Simulation summary

orthorhombic FeAsO4 [Cmcm] (ion: H, by: interstitial, directions: 1) was studied in a search for hops corrected in HSE06 (with a learned potential, which alone relaxed some or all structures), where its Em (H_i, lowest-barrier path, HSE06) equals 0.17 eV.
Within DFT-r2SCAN, rock-salt ScN is found to have a formation enthalpy of -2.18 eV atom⁻¹. As measured, it has a formation enthalpy of -68 kcal/mol (298 K).
The (120) surface of Zr3AlGe2Si3 [Cmcm] was studied in DFT-r2SCAN, where its electron work function equals 4.04 eV.
Within DFT-r2SCAN, tetragonal Mg3Pd2 [P4/mbm] is found to have a bulk modulus B0 of 80 GPa.